formula & space group & functional & modulus of rigidity [GPa] & Young's modulus [GPa] \\
\hline
ZnNi8 & No. 162 & r²SCAN+rVV10 & 101 & 261 \\
CdIn2Ga2P4Se & R3m & r²SCAN+rVV10 & 33 & 87 \\
Ti15MnSi16 & Cm & r²SCAN & 99 & 244 \\
PdY2Ge & No. 11 & r²SCAN & 44 & 113 \\